DFT results

formula & system & method & remark & result \\
\hline
SiCl(CH₃)₃* dissociation into SiCl(CH₃)₂* and CH₃* on W(110) & - & RPBE//rev-vdW-DF2 & the path may rise further; a lower path, on which other bonds change too, may exist; only an estimate, as no saddle converged; further bonds break past the saddle; the reactant is unbound in this method, so this means little & Ea from the adsorbed reactant 1.09 eV \\
4H-SiC & Hᵢ-V_C, at the k site of C, total magnetic moment 1 μ_B for q = 0 and 0 μ_B for q = -1 & HISS & such values missed their lab check & photoluminescence linewidth at 0 K for recombination of a valence-band hole with the defect in charge state -1 0.39 eV \\